strontium copper nitride SrCuN [Pnma] / r2SCAN / electron effective mass m$_n$* (density of states) 0.30 m_e / conduction band effective density of states N$_c$ at 300 K 4e+18 cm^-3 / energy distance from the lowest conduction band to the next 0.39 eV / effective mass of holes 2.6 m_e / hole DOS effective mass 2.6 m_e / effective density of states at the valence band edge at 300 K 1.1e+20 cm^-3
calcium chromium fluoride CaCrF$_5$ [P2$_1$/c] / r²SCAN+U / electron effective mass m$_n$* (density of states) 4.3 m_e / conduction band effective density of states N$_c$ at 300 K 2.2e+20 cm^-3 / E(next same-spin CB) − E(lowest CB) 0.00 eV / energy of the opposite-spin conduction band minimum above the CBM 1.37 eV / effective mass of holes 23 m_e / hole DOS effective mass 9.1 m_e
NaBa$_3$Gd$_3$Si$_6$O$_{20}$ [Ama2] / r2SCAN / electron effective mass m$_n$* (density of states) 25 m_e / conduction band effective density of states N$_c$ at 300 K 3.1e+21 cm^-3 / E(next same-spin CB) − E(lowest CB) 0.01 eV / effective mass of holes 42 m_e / hole DOS effective mass 14 m_e / effective density of states at the valence band edge at 300 K 1.3e+21 cm^-3
lithium thallium zinc fluoride LiTlZnF$_4$ [P2$_1$/m] / r2SCAN / electron effective mass m$_n$* (density of states) 1.1 m_e / conduction band effective density of states N$_c$ at 300 K 3e+19 cm^-3 / energy distance from the lowest conduction band to the next 0.59 eV / effective mass of holes 2.4 m_e / hole DOS effective mass 8.7 m_e / effective density of states at the valence band edge at 300 K 6.5e+20 cm^-3
indium tin bromide In$_2$Sn$_3$Br$_8$ [C2/m] / r²SCAN+rVV10 / electron effective mass m$_n$* (density of states) 0.74 m_e / conduction band effective density of states N$_c$ at 300 K 1.6e+19 cm^-3 / energy distance from the lowest conduction band to the next 0.02 eV / effective mass of holes 0.77 m_e / hole DOS effective mass 1.8 m_e / effective density of states at the valence band edge at 300 K 5.9e+19 cm^-3
thallium iron bromide TlFeBr$_5$ [P$\bar{1}$] / r²SCAN+U+rVV10 / electron effective mass m$_n$* (density of states) 3.1 m_e / conduction band effective density of states N$_c$ at 300 K 1.4e+20 cm^-3 / E(next same-spin CB) − E(lowest CB) 0.26 eV / effective mass of holes 5.3 m_e / hole DOS effective mass 4.9 m_e / effective density of states at the valence band edge at 300 K 2.7e+20 cm^-3
lanthanum indium selenide LaInSe$_2$ [R$\bar{3}$m] / r²SCAN+rVV10 / electron effective mass m$_n$* (density of states) 2.5 m_e / conduction band effective density of states N$_c$ at 300 K 1e+20 cm^-3 / energy distance from the lowest conduction band to the next 0.34 eV / effective mass of holes 0.32 m_e / hole DOS effective mass 0.32 m_e / effective density of states at the valence band edge at 300 K 4.6e+18 cm^-3
RaCr2(P2O7)2 [P-1] / r²SCAN+U / electron effective mass m$_n$* (density of states) 7.9 m_e / conduction band effective density of states N$_c$ at 300 K 5.5e+20 cm^-3 / E(next same-spin CB) − E(lowest CB) 0.05 eV / effective mass of holes 12 m_e / hole DOS effective mass 14 m_e / effective density of states at the valence band edge at 300 K 1.2e+21 cm^-3
EuGeSbO$_6$ [P312] / r2SCAN / electron effective mass m$_n$* (density of states) 12 m_e / conduction band effective density of states N$_c$ at 300 K 9.9e+20 cm^-3 / E(next same-spin CB) − E(lowest CB) 3.65 eV / energy of the opposite-spin conduction band minimum above the CBM 3.57 eV / effective mass of holes 4.1 m_e / hole DOS effective mass 4.4 m_e
Ag2 Ba2 Ce1 S5 [C2/m] / r²SCAN+rVV10 / electron effective mass m$_n$* (density of states) 23 m_e / conduction band effective density of states N$_c$ at 300 K 2.8e+21 cm^-3 / energy distance from the lowest conduction band to the next 0.00 eV / effective mass of holes 1.2 m_e / hole DOS effective mass 1.5 m_e / effective density of states at the valence band edge at 300 K 4.6e+19 cm^-3
LiTlOsBr6 [P-31c] / r²SCAN+rVV10 / electron effective mass m$_n$* (density of states) 14 m_e / conduction band effective density of states N$_c$ at 300 K 1.3e+21 cm^-3 / E(next same-spin CB) − E(lowest CB) 0.00 eV / effective mass of holes 13 m_e / hole DOS effective mass 9.8 m_e / effective density of states at the valence band edge at 300 K 7.7e+20 cm^-3
GeRuSe [Pmn21] / r2SCAN / electron effective mass m$_n$* (density of states) 1.6 m_e / conduction band effective density of states N$_c$ at 300 K 5.3e+19 cm^-3 / energy distance from the lowest conduction band to the next 0.23 eV / effective mass of holes 1.3 m_e / hole DOS effective mass 3.7 m_e / effective density of states at the valence band edge at 300 K 1.8e+20 cm^-3
chalcopyrite AgGaSe2 [I-42d] / r2SCAN / electron effective mass m$_n$* (density of states) 0.10 m_e / conduction band effective density of states N$_c$ at 300 K 8.4e+17 cm^-3 / energy distance from the lowest conduction band to the next 1.88 eV / effective mass of holes 0.58 m_e / hole DOS effective mass 0.69 m_e / effective density of states at the valence band edge at 300 K 1.4e+19 cm^-3
BiNi$_2$BP$_2$O$_{10}$ [P2$_1$/m] / r²SCAN+U / electron effective mass m$_n$* (density of states) 11 m_e / conduction band effective density of states N$_c$ at 300 K 9.2e+20 cm^-3 / E(next same-spin CB) − E(lowest CB) 0.07 eV / effective mass of holes 11 m_e / hole DOS effective mass 11 m_e / effective density of states at the valence band edge at 300 K 8.8e+20 cm^-3
sodium manganese sulfide Na$_2$MnS$_3$ [C2/m] / r2SCAN / electron effective mass m$_n$* (density of states) 5.8 m_e / conduction band effective density of states N$_c$ at 300 K 3.5e+20 cm^-3 / E(next same-spin CB) − E(lowest CB) 0.11 eV / effective mass of holes 1.3 m_e / hole DOS effective mass 2.3 m_e / effective density of states at the valence band edge at 300 K 8.8e+19 cm^-3
sodium cadmium chloride NaCd$_2$Cl$_5$ [Cmcm] / r²SCAN+rVV10 / electron effective mass m$_n$* (density of states) 0.46 m_e / conduction band effective density of states N$_c$ at 300 K 7.7e+18 cm^-3 / energy distance from the lowest conduction band to the next 0.60 eV / effective mass of holes 1.4 m_e / hole DOS effective mass 4.7 m_e / effective density of states at the valence band edge at 300 K 2.6e+20 cm^-3